Heusler TiCu2Al, (110) face, thickness t = 8.4 Å by DFT-LDA -> D(E) averaged from about 0.2 eV below to about 0.2 eV above EF 0.647 states/eV per atom
rhombohedral Sc4PtNi2Au (space group R-3m), (11-20) face, thickness t = 11.4 Å by GGA-PBEsol -> D(E) averaged from about 0.2 eV below to about 0.2 eV above EF 0.713 states/eV per atom